Computed values

r²SCAN+rVV10 run on unsupported 6-cation-layer (010) slab cleaved from ferroelectric o-ZrO2 (Pca21), polar c axis, 1 O adsorbed as peroxide per 27 Å² cell on each surface (remark: the same calculation in HSE06 missed its lab check; the k-mesh can miss a band edge) finished: ionisation energy (from the bulk band edge, mean of both faces) = 7.68 eV